HfZrO4 in Pc, C on O's site next to Y on Hf's site, polar orthorhombic phase, Hf and Zr in alternate (001) planes, charge +1, on the O site with 2 Zr at 2.04 to 2.16 Å and 1 Hf at 2.13 Å, atom: Y with 7 O at 2.15 to 3.00 Å, part of the defect by HSE06 ΔSCF on r²SCAN geometries (remark: such values missed their lab check, which had only other elements) -> Y 3d XPS chemical shift vs. Y on the Hf site (q = -1) 0.61 eV
A-lanthanum(III) oxide, complex formed by an yttrium dopant on a lanthanum site and a hydrogen interstitial, charge +1, atom: Y with 6 O at 2.17 to 2.55 Å and 1 H at 2.42 Å, part of the defect by r²SCAN ΔSCF (remark: such values missed their lab check, which had only other elements) -> Y 3d XPS chemical shift vs. Y on the La site (q = 0) -0.08 eV, initial-state Y 3d binding-energy shift with respect to the Y_La defect with charge 0 -0.09 eV, final-state component of the Y 3d CLS (vs. Y_La with q = 0) 0.01 eV
monoclinic HfO2 in P21/c, Y on Hf's site next to Zr on Hf's site, charge -1, atom: Y with 7 O at 2.17 to 2.35 Å, part of the defect by HSE06 ΔSCF on r²SCAN geometries (remark: such values missed their lab check, which had only other elements) -> Y 3d XPS chemical shift vs. Y on the Hf site (q = -1) 0.03 eV